Computed values

- Hf3NbS8 (P2/m): r2SCAN+rVV10 electronic density of states near the Fermi level (within about 0.4 eV) 0.235 states/eV per atom
- MoWB4 (R-3m): PBEsol electronic density of states near the Fermi level (within about 0.4 eV) 0.282 states/eV per atom
- CsCl-type ZnMn: PBEsol electronic density of states near the Fermi level (within about 0.4 eV) 0.618 states/eV per atom, maximum site-projected spin moment 3.350 μB; vs measured: Mn0.50Zn0.50 (alloy, β1, CsCl type, Pm-3m): ordered moment 3.4 μB (for Mn, canted, total Mn moment, neutron diffraction)
- Ru6YLaSi4 (Pmmm), -3% (010) biaxial strain, out-of-plane dimension fixed: PBEsol electronic density of states near the Fermi level (within about 0.4 eV) 0.682 states/eV per atom, elastic strain energy 44.72 meV per atom, mean in-plane stress σ_∥ (positive = tensile) -15.97 GPa
- Sn2Cu12SiGe (Fmm2): PBE electronic density of states near the Fermi level (within about 0.4 eV) 0.261 states/eV per atom
- Mo3TiS8 (P-6m2), -2% equibiaxial strain in (0001): rev-vdW-DF2 (remark: doubtful: the average over energy may be far from the value at the Fermi level itself, and can even change the other way) electronic density of states near the Fermi level (within about 0.4 eV) 0.139 states/eV per atom
- NbHf2TiO8 (Cmm2): LDA electronic density of states near the Fermi level (within about 0.4 eV) 0.450 states/eV per atom, spin polarization ratio near the Fermi energy 29.35 %, maximum site-projected spin moment 0.366 μB
- MnS2 (manganese disulphide) (Pa-3): LDA electronic density of states near the Fermi level (within about 0.4 eV) 0.759 states/eV per atom, spin polarization ratio near the Fermi energy -89.76 %, maximum site-projected spin moment 0.986 μB; vs measured: MnS2 (pyrite, Pa-3): ordered moment 5 μB (for Mn)
- Mo5ZrN6 (C2/m): PBEsol+SOC electronic density of states near the Fermi level (within about 0.4 eV) 0.388 states/eV per atom
- Ni2CoB3 (C2/m): PBEsol electronic density of states near the Fermi level (within about 0.4 eV) 0.371 states/eV per atom, ΔE vs. Amm2 order -1.836 meV per atom
- Al6N5P (P3m1), -2% biaxial strain in the (0001) plane: r2SCAN electronic density of states near the Fermi level (within about 0.4 eV) 0.077 states/eV per atom, mean in-plane stress σ_∥ (positive = tensile) -6.829 GPa
- V3MoO8 (C2/m), -0.75% equibiaxial strain in (001): PBEsol electronic density of states near the Fermi level (within about 0.4 eV) 0.600 states/eV per atom, spin polarization ratio near the Fermi energy 31.10 %, maximum site-projected spin moment 0.836 μB